Calculations on Au3Zn2Al2 (C2/m) with r2SCAN yield a stiffness matrix element C46 of -11.8 GPa.
With r2SCAN+rVV10, we obtain for scandium(III) selenide (P2_1/m) an average volume per atom of 24.3 Å³ per atom.
Calculations on Pd7Zn (I4/mmm) with r2SCAN yield a mean Bader effective charge QB of Pd of -0.09 e and a mean Bader effective charge QB of Zn of 0.60 e.
Calculations on osmium oxide pentafluoride (Pnma) with r2SCAN+rVV10 yield a b-axis hole effective mass of 24 m₀ and an effective mass of holes in the a direction of 45 m₀.
Calculations on VCoRh (Cm) with r2SCAN yield an average volume per atom of 12.6 Å³ per atom.
Calculations on LaMg5Sn2 (Immm) with r2SCAN yield a Sn 5p orbital occupancy per atom of 4.1 and a band center ε_5p − EF of occupied Sn states of -2.79 eV.
Calculations on Ru-99 Mossbauer data on Ta6MnRu (I4/mmm) with r2SCAN yield an isomeric shift of ruthenium referred to Ru metal of 0.10 mm/s, a Ru quadrupole interaction eQV_zz of -0.31 mm/s, a Vzz(Ru) of -4.01 ×10²¹ V/m² and a quadrupole asymmetry parameter for ruthenium of 0.00.
With r2SCAN, we obtain for MgTe6O13 (R-3) a stiffness matrix element C11 of 108 GPa, a stiffness matrix element C12 of 24.2 GPa, a stiffness matrix element C13 of 12.1 GPa, a stiffness matrix element C33 of 111 GPa, a stiffness matrix element C44 of 25.3 GPa and a stiffness matrix element C14 of 1.7 GPa.
Calculations on Y5AgGa4 (P4/mmm) with r2SCAN yield a calculated band gap Eg of 0.00 eV.
Calculations on SrAuAl (P4/nmm) with r2SCAN yield an absorptive part of the interband relative permittivity at 0.5 eV of 21, an absorptive part of the interband relative permittivity at 0.75 eV of 11, an absorptive part of the interband relative permittivity at 1 eV of 12, an absorptive part of the interband relative permittivity at 1.25 eV of 16, an absorptive part of the interband relative permittivity at 1.5 eV of 15 and an absorptive part of the interband relative permittivity at 2 eV of 16.
Calculations on Y5GaTe5 (C2/m) with r2SCAN+rVV10 yield a plasma frequency ωp of 1.08 eV, an rms Fermi velocity ⟨v_F²⟩^(1/2) of 3.63 ×10⁵ m/s, a bulk resistivity × electron mean free path of 159 ×10⁻¹⁶ Ω m², a min. plasma freq. of 0.97 eV, a maximum plasma energy ħω_p of 1.23 eV and a resistivity–mean free path product along the best axis of 135 ×10⁻¹⁶ Ω m².
Calculations on NaCuCl4 (P21/c) with r2SCAN+rVV10 yield a VB1–VB2 splitting of 0.00 eV.
Calculations on K6TcF12 (P-1) with r2SCAN yield an energy above hull (E_hull) of 77 meV/atom, a cohesive energy Ec of 3.77 eV/atom and a density of 2.62 g/cm3.
In the lab, LaNiPO (P4/nmm) shows a band gap of 0 eV (ZrCuSiAs type, a metal, no gap). With HSE06, we obtain for LaNiPO (P4/nmm) a calculated band gap Eg of 0.00 eV.
With r2SCAN, we obtain for Li6Ge2O7 (P2_1/c) a Ge 4s orbital occupancy per atom of 0.5, a centroid of the occupied Ge 4s PDOS (E_VBM = 0) of -6.23 eV, a Ge 4p orbital occupancy per atom of 1.0, a centroid of the occupied Ge 4p PDOS (E_VBM = 0) of -3.32 eV, an O 2p orbital occupancy per atom of 5.2 and a centroid of the occupied O 2p PDOS (E_VBM = 0) of -1.63 eV.
With r2SCAN+rVV10 shifted to the HSE06 gap, we obtain for Rb2PaOCl5 (I4mm) an optical absorption edge at 1 μm⁻¹ (direct transitions only) of 5.41 eV, a calculated absorption onset energy minus bandgap of 0.22 eV, an optical absorption edge at 10 μm⁻¹ (direct transitions only) of 5.77 eV, an optical absorption coefficient for vertical transitions at a wavelength of 589 nm of 0.00 per μm and an ideal solar cell efficiency for a 0.5 μm thick absorber with direct absorption only of 0.0 %.
Calculations on SrIr2In5 (Immm) with r2SCAN yield a formation energy per atom of -0.39 eV/atom.
Calculations on C20H25NO4 (P1) with r2SCAN+rVV10 yield a me* at 2° from b of 2.2 m₀ and an electron effective mass along the a axis of 11 m₀.
With r2SCAN+rVV10 shifted to the HSE06 gap, we obtain for C11H8BrNO3 (P-1) a calculated absorption onset energy minus bandgap of 0.01 eV, an optical absorption edge at 10 μm⁻¹ (direct transitions only) of 2.96 eV, an optical absorption coefficient for vertical transitions at a wavelength of 589 nm of 0.00 per μm and an ideal solar cell efficiency for a 0.5 μm thick absorber with direct absorption only of 8.1 %.
Calculations on AlVMoO6 (P42nm) with r2SCAN+U yield an E(VB) − E(VB−1) in the spin channel of the valence-band maximum of 0.12 eV.
Calculations on CsBiBeS3 (P2_1/m) with r2SCAN+rVV10 yield a VB1–VB2 splitting of 0.07 eV.
With r2SCAN, we obtain for Au6Zn8In (R-3) a Vzz(In) of 17.6 ×10²¹ V/m², a quadrupole asymmetry parameter for indium of 0.00, an In quadrupolar coupling constant CQ (absolute value) of 328 MHz and a highest-frequency In NQR line of 54.6 MHz.
With r2SCAN, we obtain for Ca2Pd4Sn3 (Cmce) a R(450 nm) of 43 %, a R(550 nm) of 58 %, a R(633 nm) of 66 % and a R(650 nm) of 67 %.
With r2SCAN, we obtain for Na2YWO4(PO4) (Ibca) an average volume per atom of 14.4 Å³ per atom.
With r2SCAN, we obtain for Y4MgRu2Cu (R-3m) a stiffness matrix element C11 of 126 GPa, a stiffness matrix element C12 of 66.7 GPa, a stiffness matrix element C13 of 67.0 GPa, a stiffness matrix element C33 of 124 GPa, a stiffness matrix element C44 of 32.2 GPa and a stiffness matrix element C14 of 1.4 GPa.
With HSE06, we obtain for CsRb2Ba2Br7 (Imm2) a calculated minimum direct energy gap of 5.49 eV and a calculated band gap in the presence of spin-orbit coupling of 5.26 eV.
With r2SCAN+rVV10, we obtain for Y3Bi2Sb (P-3m1) a DOS(EF) (with SOC) of 0.14 per eV per atom.
With r2SCAN, we obtain for Ni9AlSn2 (P4/mmm) a calculated band gap in the presence of spin-orbit coupling of 0.00 eV.
Calculations on YVSeS3 (P-1) with r2SCAN+rVV10 yield a centroid of the occupied S 3p PDOS (E_VBM = 0) of -2.46 eV.
With r2SCAN+rVV10, we obtain for Cs2NaYbCl6 (Fm-3m) a centroid of the occupied Cl 3p PDOS (E_VBM = 0) of -1.07 eV.
Calculations on Pd3Pb2As (Cmc2_1) with r2SCAN yield an abs. cross section per particle volume (small sphere in water, 400–700 nm) of 16 μm²/μm³ and an abs. cross section per particle volume (small sphere in water, 700–1350 nm) of 3.9 μm²/μm³.
Calculations on Tl2MgCl3F (Immm) with r2SCAN+rVV10 yield an energy above hull (E_hull) of 43 meV/atom, a cohesive energy Ec of 3.59 eV/atom, a density of 5.63 g/cm3 and a formation energy per atom including spin-orbit coupling of -1.916 eV/atom.